Formula & System & Method & Total spin population on the Cl atoms [electrons] & Total spin population on the O atoms [electrons] & Total spin population on the Zr atoms [electrons] \\
\hline
monoclinic zirconium(IV) oxide & substitutional chlorine on the oxygen site adjacent to an oxygen vacancy defect, net charge +2, electron spin 1/2, host O sites with 3 bonds to Zr averaging 2.09 Å and 3 averaging 2.09 Å, symmetry close to C1 & PBEsol on HSE06 geometries & 0.07 & 0.28 & 0.65 \\